Computed values

Formula, System, Method, Remark, Shortest bond from adsorbate Nb to surface Rh [Å]
NbCl5 adsorbed on bare Rh(111), "coverage 1.01 per nm², intact", vdW-DF2, "at best metastable, as a reacted form is lower in r2SCAN+rVV10", 2.50